Calculated properties

* Mo5Si3 in P63/mcm, -3% uniaxial strain along [0001]: DFT (r2SCAN) average strain perpendicular to the loading direction 0.829 %
* Al2Te3 in P-3m1, -1.2% uniaxial strain along [11-20]: PBE+D3(BJ) average strain perpendicular to the loading direction 0.387 %
* trigonal TaSi3C4 in P3m1, +1.5% [11-20] uniaxial strain: DFT (r2SCAN) average strain perpendicular to the loading direction -0.260 %
* W3MoS8 in P-6m2, +1% uniaxial strain along [1-100]: PBE+D3(BJ) average strain perpendicular to the loading direction -0.168 %
* rhombohedral InGaScAlO6 in R3, -0.5% [0001] uniaxial strain: DFT (PBEsol) average strain perpendicular to the loading direction 0.122 %
* tetragonal Sc2O2Te in I4/mmm, -1% [001] uniaxial strain: DFT (PBE) average strain perpendicular to the loading direction 0.149 %
* AuCuSn2 in P-3m1, +2.4% uniaxial strain along [0001]: DFT (PBEsol) (remark: doubtful) average strain perpendicular to the loading direction -0.797 %
* rhombohedral Sc2O3 in R-3c, +1% [0001] uniaxial strain: DFT (PBEsol) average strain perpendicular to the loading direction -0.252 %
* rhombohedral Hf2CoNiSi2 in R3m, +1% [0001] uniaxial strain: DFT (PBEsol) average strain perpendicular to the loading direction -0.373 %
* trigonal PbGe7 in P3m1, +2.4% [1-100] uniaxial strain: DFT (PBE) average strain perpendicular to the loading direction -0.510 %
* Hg2SeTe in R3m, -1% uniaxial strain along [0001]: DFT (PBE) average strain perpendicular to the loading direction 0.286 %
* rhombohedral GaBP2 in R3m, +0.5% [0001] uniaxial strain: DFT (PBEsol) average strain perpendicular to the loading direction -0.094 %
* rhombohedral ordered Mg0.5Cd0.5Sn0.5Ge0.5O3 in R3, -2% [1-100] uniaxial strain: DFT (PBEsol) average strain perpendicular to the loading direction 0.639 %
* orthorhombic MnNiGe, +1.2% [010] uniaxial strain: DFT (PBE) (remark: doubtful) average strain perpendicular to the loading direction -0.489 %
* trigonal SnSSe in P3m1, +2.4% [1-100] uniaxial strain: PBE+D3(BJ) average strain perpendicular to the loading direction -0.752 %
* anatase-type ZrO2 in I4_1/amd, -0.5% [001] uniaxial strain: DFT (PBEsol) average strain perpendicular to the loading direction 0.162 %
* monoclinic ordered Sn0.5Ge0.5Se0.75Te0.25 in Pm, +1.6% [010] uniaxial strain: rev-vdW-DF2 average strain perpendicular to the loading direction -0.558 %
* tetragonal ordered Si0.5Ge0.5O2 in I4_1md, +2% [001] uniaxial strain: DFT (PBEsol) average strain perpendicular to the loading direction -0.661 %
* tetragonal ordered Al0.75In0.25N in I4/mmm, +2.4% [001] uniaxial strain: DFT (PBEsol) average strain perpendicular to the loading direction -0.676 %
* Ti4MoN5 in R-3m, -3% uniaxial strain along [0001]: DFT (PBEsol) average strain perpendicular to the loading direction 0.993 %
* 1T-SnSe2, +1.5% [11-20] uniaxial strain: PBE+D3(BJ) average strain perpendicular to the loading direction -0.519 %
* Nb3Mo3Co7 in R3m, -1% uniaxial strain along [0001]: DFT-LDA average strain perpendicular to the loading direction 0.262 %
* rhombohedral ordered In0.5Al0.5Te in R-3m, +1.2% [11-20] uniaxial strain: DFT (PBE) average strain perpendicular to the loading direction -0.441 %
* trigonal ordered In0.5Ga0.5Sb in P3m1, -1% [1-100] uniaxial strain: DFT (PBE) average strain perpendicular to the loading direction 0.243 %
* orthorhombic NbOsO4 in Cmmm, -1% [100] uniaxial strain: DFT (r2SCAN) average strain perpendicular to the loading direction 0.372 %
* tetragonal ScGe2NbO8 in I-4, +1% [001] uniaxial strain: DFT (PBEsol) average strain perpendicular to the loading direction -0.208 %
* rhombohedral BiSb3SeTe5 in R3m, -3% [1-100] uniaxial strain: PBE+D3(BJ) average strain perpendicular to the loading direction 1.029 %
* Cu2FeSnSe4 in I-42m, -1.5% uniaxial strain along [110]: DFT (PBEsol) average strain perpendicular to the loading direction 0.535 %
* tetragonal EuGa3Al in I4mm, +0.8% [001] uniaxial strain: DFT (PBE) average strain perpendicular to the loading direction -0.254 %
* rhombohedral Al2NP in R3m, -2% [1-100] uniaxial strain: DFT (PBEsol) average strain perpendicular to the loading direction 0.561 %
* trigonal SnNCl in P3m1, -2% [1-100] uniaxial strain: PBE+D3(BJ) average strain perpendicular to the loading direction 0.924 %
* hexagonal La2O3, -2% [1-100] uniaxial strain: DFT (PBE) average strain perpendicular to the loading direction 0.934 %